Simulation summary

O2 S1 Sr1 Zr1 (P4mm, No. 99)
functional: r2SCAN
electron effective mass m*: 0.52 m₀